Within HSE06, YAg5Sb (space group P4/mmm) (remark: doubtful: it relaxed to a cell whose proportions differ from the given one's by over 8%) is found to have an electronic density of states near the Fermi level (within about 0.2 eV) of 0.345 states/eV per atom.
Within MS1, InBP₂ (space group Pmc2₁, orthorhombic) is found to have a harmonic average of the effective mass of holes over crystal directions of 0.319 m0.
Within PBEsol, Sc2CS (space group P63/mmc) is found to have an electronic density of states near the Fermi level (within about 0.2 eV) of 0.078 states/eV per atom.
Within r2SCAN+D3(BJ), LiCa2BiO (space group P4/mmm) is found to have a CBM effective mass of 0.14 m0.